Formula; System; Method; Remark; Common logarithm of the net per-site reaction rate in s⁻¹ at 250 °C, competition from other reactions ignored; Common logarithm of the net per-site reaction rate in s⁻¹ at 400 °C, competition from other reactions ignored; Common logarithm of the net per-site reaction rate in s⁻¹ at 550 °C, competition from other reactions ignored
amorphous SiO2 film surface with an areal OH density of 4.1/nm²; "reaction O-H* + MoCl5 → O-MoCl4* + HCl at a full inhibitor layer of acetic acid (bound by AcOH + OH* → C2H3O2* + H2O; 3.4 per nm²), at a gas pressure of 10 Pa, in a 1.45 nm² simulation cell"; transition-state theory on optB88-vdW//r2SCAN+rVV10; "not checked against measurements; one patch of a glass that a learned potential made; the slab has a lower form; with estimated vibrations"; -12.2; -9.6; -7.9